DFT results

[r²SCAN] amorphous In-Zn-O with In:Zn = 1:5, O atom (bonded to 1 In and 3 Zn; 3.00 Å from the defect) at an O vacancy (charge +2; the missing O was bonded to 4 Zn; nearest metals Zn at 1.9 Å, Zn at 2.2 Å, Zn at 2.5 Å, Zn at 2.5 Å and Zn at 3.3 Å) (remark: such values missed their lab check; a learned potential made the glass): ¹⁷O QCC (C_Q) = -3.70 MHz, η (EFG) = 0.14